DFT results

Compound	Space group	Case	Method	Remark	Result
Al1 Na1 O6 Pb2	#146	-	HSE06	-	formation energy -1.52 eV atom⁻¹
H2Cd2O3	P-3m1	sheet, 2 layers	r2SCAN	-	IP 3.99 eV
Mg1 Rh1 Zr2(110)	#99	t_film = 4.6 Å	r2SCAN	-	workfunction 3.61 eV
Au2 Ga1 Mg1(10-10)	#194	t_film = 3.8 Å	r2SCAN	-	mean nearest-neighbour distance 2.674 angstrom; z_max − z_min of the slab's atomic positions 2.644 angstrom; separation of the closest pair of atoms 2.665 angstrom
Zr3Fe2Cu	P4/mmm	-	PBEsol	without LO-TO splitting	ω_max(Γ) 231 cm^-1
N2 O3 Zr8(110)	#12	t_film = 16.4 Å	HSE03	-	workfunction 3.08 eV
Bi3 Cu1 Hf2	#115	Bi_i^{0}, 24-atom host supercell	r2SCAN	-	maximum host-atom displacement 3.579 angstrom
ordered Sn0.5Ge0.25Si0.25	#8	V_Sn^{0} (next to 3 Ge and 1 Sn), 24-atom host supercell	HISS	-	DOS within ~0.4 eV of EF 0.133 states/eV per atom